| Compound | Space group | Functional | Result |
|---|---|---|---|
| Ca3NiTiO6 | R-3c | hybrid DFT (HSE06) | theoretical Eg^dir 4.60 eV |
| Pu2TiF8 | C2/m | r²SCAN+U | theoretical Eg^dir 0.14 eV; theoretical electronic band gap Eg with SOC included 0.17 eV |
| BaGeAs2 | I-42d | hybrid DFT (HSE06) | theoretical Eg^dir 1.01 eV; theoretical electronic band gap Eg with SOC included 0.53 eV |
| Tl2Ca4O6(CO3) | Imm2 | hybrid DFT (HSE06) | theoretical Eg^dir 3.75 eV; theoretical electronic band gap Eg with SOC included 2.51 eV; theoretical minimum direct band gap with spin-orbit coupling 3.76 eV |
| CaBeB2O5 | P21/c | hybrid DFT (HSE06) | theoretical Eg^dir 7.69 eV; theoretical electronic band gap Eg with SOC included 7.61 eV |
| ZnPdPt2O6 | Cmmm | hybrid DFT (HSE06) | theoretical Eg^dir 2.18 eV; theoretical electronic band gap Eg with SOC included 2.18 eV; theoretical minimum direct band gap with spin-orbit coupling 2.18 eV |
| CsK(NO3)2 | C2/c | hybrid DFT (HSE06) | theoretical Eg^dir 5.21 eV; theoretical electronic band gap Eg with SOC included 5.21 eV |
| Li2CuAsO4 | Pmn21 | DFT (r2SCAN) | theoretical Eg^dir 1.28 eV |
| pyrophanite (manganese titanate) | - | hybrid DFT (HSE06) | theoretical Eg^dir 3.64 eV |
| Na3In3VCl8 | R-3m | r²SCAN+U+rVV10 | theoretical Eg^dir 1.69 eV |
| C11H15N3O6 | P-1 | hybrid DFT (HSE06) | theoretical Eg^dir 2.66 eV; theoretical electronic band gap Eg with SOC included 2.65 eV |
| TlRhF5 | C2/c | hybrid DFT (HSE06) | theoretical Eg^dir 1.74 eV |
| C7H5NO5Sr | P-1 | r²SCAN+rVV10 | theoretical Eg^dir 3.43 eV |
| EuTa2O6 | Pnma | DFT (r2SCAN) | theoretical Eg^dir 0.15 eV; theoretical electronic band gap Eg with SOC included 0.08 eV |
| SrLaAgSe2S | Cmcm | r²SCAN+rVV10 | theoretical Eg^dir 2.27 eV |
| LiAgMnCl4 | Imma | hybrid DFT (HSE06) | theoretical Eg^dir 4.57 eV |